Computed values

DFT-r2SCAN run on Mn2Co2NiPtAl2 (P-4m2) finished: mean Bader charge (Mn) = 0.63 e, mean Bader charge (Co) = -0.71 e, mean Bader charge (Ni) = -1.28 e, mean Bader charge (Pt) = -2.35 e, mean Bader charge (Al) = 1.90 e
DFT-r2SCAN run on intermetallic ScPd2Zn9 (R-3m) finished: plasma frequency = 3.39 eV, rms Fermi velocity = 4.87 ×10⁵ m/s, resistivity times mean free path = 22.5 ×10⁻¹⁶ Ω m², lowest plasma frequency = 2.61 eV, highest plasma frequency = 3.72 eV, resistivity times mean free path along best axis = 18.9 ×10⁻¹⁶ Ω m²